We ran BSE on r2SCAN on NOF (nitrosyl fluoride) (space group P2_12_12_1, #19) (element: O) and found that its Bethe-Salpeter exciton binding energy Eb of the first O 1s absorption peak is 7.4 eV and its O K-edge XLD is 6.09 Mb.